GGA-PBEsol gives SnCa₂GeAs₄ (space group I4̄) (remark: doubtful: the cell is unstable against strain in DFT) a C11 of 103.0 GPa, a C12 of 44.28 GPa, a C13 of 31.37 GPa, a C33 of 28.11 GPa and a C44 of 9.90 GPa.
GGA-PBEsol predicts that GaAg₂Ba (space group R3̄m) (remark: without LO-TO splitting) has a highest phonon wavenumber at q = 0 (without LO–TO splitting) of 170 1/cm.
HSE06 hybrid DFT gives GaIr₂Hf (space group I4/mmm) (biaxial ε∥ = -1.6%, (001) plane) a lowest zone-centre optic mode frequency (negative when imaginary) of 127.7 1/cm.
SOGGA11-X predicts that CuNa₃Cl₄ (space group I4̄2m) has a calculated lowest direct bandgap of 5.474 eV.
PET-OMat-S (machine-learned potential) gives ZnPt₃Ag₂ (space group P4/mmm) a C44 of 55.94 GPa, a ν_VRH of 0.375, a polycrystalline longitudinal sound velocity of 3.761 km/s, a speed of sound (shear waves, polycrystal) of 1.683 km/s and a θD from elastic constants of 224.8 K.
GGA-PBEsol predicts that BaAgI5Br (space group P1) has a Voigt–Reuss–Hill shear modulus of 4.31 GPa, a Young's modulus (Voigt–Reuss–Hill average) of 11.13 GPa, a ν_VRH of 0.290, a polycrystalline longitudinal sound velocity of 1.775 km/s, a speed of sound (shear waves, polycrystal) of 0.966 km/s and a θD from elastic constants of 91.49 K.
PET-MAD-S 1.6 (machine-learned potential) gives AlCu₂Ba (space group R3̄m) (remark: without LO-TO splitting) a highest phonon wavenumber at q = 0 (without LO–TO splitting) of 304 1/cm.
mBEEF gives AlScN₂ (space group C2/m) an atomic volume of 9.9 Å³ per atom.
r2SCAN meta-GGA gives Pt₃Nb₂ (space group I4/mmm) (constrained to the Hf₂Pt₃ lattice) a mean density of states in a window of roughly ±0.2 eV centred on EF of 0.967 states/eV per atom.
optB86b-vdW predicts that HgRuZr₂ (space group P4/mmm) has a mean density of states in a window of roughly ±0.2 eV centred on EF of 0.726 states/eV per atom and an average Fermi velocity of 3.249 10⁵ m/s.
PET-OMat-S (machine-learned potential) gives Nb5Cr (space group P4/mmm) a lowest zone-centre optic mode frequency (negative when imaginary) of 25.75 1/cm.
HSE06 hybrid DFT gives Zn3In3As2PTe3 (space group Cm) a Γ-point frequency of the computational cell's topmost phonon branch of 318.9 1/cm and an alloy formation enthalpy from the R3m parent compounds ZnInAsTe and ZnInPTe of 0.038 meV atom⁻¹.
HSE06 hybrid DFT gives rutile tin dioxide a lowest zone-centre optic mode frequency (negative when imaginary) of 129.1 1/cm.
PET-OMat-S (machine-learned potential) gives half-Heusler ZrNiGe (space group F-43m) (+3% biaxial strain in the (001) plane) (remark: without LO-TO splitting) a highest phonon wavenumber at q = 0 (without LO–TO splitting) of 237 1/cm.
OFR2 predicts that V₂NbTa₃C₆ (space group P4mm) has an E_form of -0.63 eV atom⁻¹.
PET-OMAD-S (machine-learned potential) gives AlIn₄AuTe₈ (space group P4̄2m) a Voigt–Reuss–Hill shear modulus of 13.80 GPa, a Young's modulus (Voigt–Reuss–Hill average) of 35.22 GPa, a C11 of 38.56 GPa, a C12 of 19.31 GPa, a C13 of 21.17 GPa and a C33 of 35.60 GPa.
BLYP gives Mg3ZnO4 (space group P3m1) (+2% uniaxial strain along [0001]) a strain energy per atom of 2.667 meV atom⁻¹ and an axial stress under uniaxial loading (tensile positive) of 3.349 GPa.
GGA-PBEsol gives Al₃CuFe₂ (space group P4/mmm) (under uniaxial strain of -1.5% in the [110] direction) an atomic volume of 11.8 Å³ per atom.
DFT-LDA predicts that LaAg2Al2 (space group I4/mmm) (at 6 GPa) has a lowest zone-centre optic mode frequency (negative when imaginary) of 72.21 1/cm.
HSE06 hybrid DFT predicts that AuK₂Rb₂ICl₂ (space group P2/m) has a calculated band-gap energy of 3.60 eV.
vdW-DF-cx gives AuScO₂ (space group R3̄m) a CBM effective mass of 0.62 m0.
GGA-PBEsol predicts that NbHfCo₄Si₄ (space group Cmmm) (under uniaxial strain of +2.4% in the [100] direction) has a mean density of states in a window of roughly ±0.2 eV centred on EF of 0.526 states/eV per atom, a strain energy per atom of 7.245 meV atom⁻¹ and an axial stress under uniaxial loading (tensile positive) of 7.244 GPa.
EAM (force field) gives Cu₄AuZr (space group F4̄3m) (biaxial ε∥ = -0.8%, (111) plane) (remark: without LO-TO splitting) a highest phonon wavenumber at q = 0 (without LO–TO splitting) of 365 1/cm.
optB88-vdW predicts that VTiGe (space group Pmmn) (remark: doubtful: it includes the strain energy of another functional's geometry) has an E_form of -0.50 eV atom⁻¹.